{"compound": "As3 P1 Ta2", "space_group": "P1", "method": "HISS", "excess enthalpy over a mechanical mixture of C2/m TaP2 and C2/m TaAs2 [meV atom⁻¹]": 9.419}
{"compound": "As1 P7 Ta4", "space_group": "P1", "method": "optB88-vdW", "remark": "doubtful: it includes the strain energy of another functional's geometry", "excess enthalpy over a mechanical mixture of C2/m TaP2 and C2/m TaAs2 [meV atom⁻¹]": 8.511}